Simulation summary

compound  system  method  remark  triple donor level (3+/2+) above Ev [eV]
orthorhombic PbZrO3  vanadium atom occupying a lead lattice site, on the 4h site with 8 O neighbours at a mean 2.73 Å  G0W0@r²SCAN + r²SCAN relaxation energies  less sure for a partly filled d or f shell; the host's gap is unsure; not converged with the cell's size; not checked against measurements  1.67